{"compound": "(001)-oriented Ge1 Si2 Sn2 surface", "space_group": "C2/m, No. 12", "system": "11.5 Å layer with hydrogen surface passivation", "method": "HSEsol", "remark": "doubtful: this k-mesh is coarse for a metal", "ionization energy [eV]": 4.69}
{"compound": "(110)-oriented Al1 As3 In2 surface", "space_group": "C222_1, No. 20", "system": "5.6 Å thick film", "method": "PBEsol", "remark": "doubtful: the cells may differ in a second way, such as a distortion that only some of them made, so their differences needn't come from the stated change", "ionization energy [eV]": 4.45}
{"compound": "Ca1 Fe1 Mn1 Si2", "space_group": "I-4m2, No. 119", "method": "PBEsol", "volume [Å³ per atom]": 15.2}
{"compound": "alpha′-Ag3In", "space_group": "Pm-3m", "system": "Y substituting for Ag, 1 in 24", "method": "PET-OMat-S (machine-learned potential)", "substitution energy [eV]": -0.75}
{"compound": "N5 Ti2 V1 Zr2", "space_group": "R-3m, No. 166", "system": "point defect Vac_V^{0}, pure-element reservoirs, 40-atom supercell", "method": "PBEsol", "remark": "doubtful", "formation energy [eV]": 2.18}
{"compound": "(11-20)-oriented Ga1 Sr1 Zn1 surface", "space_group": "P6_3/mmc, No. 194", "system": "6.8 Å thick film", "method": "HSE06", "work function [eV]": 3.18}
{"compound": "(11-20)-oriented Ba1 Pt1 Sr1 Zn1 surface", "space_group": "R3m, No. 160", "system": "8.9 Å thick film", "method": "r2SCAN", "surface energy [J/m²]": 0.56}
{"compound": "hexagonal LiO", "space_group": "P63/mmc", "system": "Fe substituting for Li (site 1 of 2), 1 in 36", "method": "PBEsol+SOC", "net spin moment of the cell [μB]": 2.997, "largest spin moment on one atom [μB]": 2.921, "largest orbital moment on one atom, in size [μB]": 0.591}
{"compound": "Ag2 Al5 Ca2 Ga1", "space_group": "Amm2, No. 38", "method": "PET-MAD-S 1.6 (machine-learned potential)", "transverse speed of sound in a polycrystal [km/s]": 2.944, "elastic Debye temperature [K]": 357.9}
{"compound": "Al2 Au1 Ti3", "space_group": "Cmmm, No. 65", "method": "MS-PBEl", "computed band gap [eV]": 0.00}
{"compound": "KMnVF6", "space_group": "P312", "system": "(11-20) surface, 5.5 Å film", "method": "HISS", "magnetic moment [μB per atom]": 0.78}
{"compound": "Ca1 Pb2 S3 Sn1 Te1", "space_group": "Pm, No. 6", "method": "r2SCAN", "transverse speed of sound in a polycrystal [km/s]": 1.906, "elastic Debye temperature [K]": 208.5}